Simulation summary

According to PET-OMAD-S (machine-learned potential), a neutral Ge vacancy in SiGe [Imm2] (under +1.2% of biaxial strain in the (110) plane, 32-atom cell, Si-rich) has a defect formation enthalpy ΔH_f of 3.28 eV.
At the SevenNet-0+D3(BJ) (machine-learned potential) level, a neutral Al vacancy in ScGa2AlN4 [P3m1] (32-atom cell, from the pure elements) shows a defect formation enthalpy ΔH_f of 9.07 eV.
At the PET-MAD-S 1.6 (machine-learned potential) level, the V_{Au}⁰ defect (8-fold site) in Au5Pd5La2 [P-3m1] (vs. pure elements, 36 atoms/cell) shows a defect formation enthalpy ΔH_f of 0.62 eV.
According to PET-MAD-S 1.6 (machine-learned potential), the H_{i}⁰ defect in RuBr3 [P63/mcm] (Ru-rich environment, 24 atoms per supercell) (remark: doubtful: it includes the strain energy of another functional's geometry) has a defect formation enthalpy ΔH_f of 0.70 eV.